Calculated properties

wurtzite ZnO with Mg on 16.7% of the cation sites, stress-free, one quasi-random Zn40Mg8O48 cell, uniform polarization reversal through the layered hexagonal structure; HSE06 on r2SCAN+rVV10 geometries (remark: not checked against measurements); energy barrier to polarisation reversal, ΔEb 99.6 meV per formula unit
reaction SiH* → H* + Si* on CsCl-type RuSi(110); non-spin-polarized r2SCAN+rVV10//rev-vdW-DF2 in VASP (remark: the same calculation in rev-vdW-DF2 missed its lab check; these minima needn't be the lowest); Ea,fwd (from the adjacent pre-TS minimum) 0.196 eV; reverse barrier from the local minimum just after the transition state 0.250 eV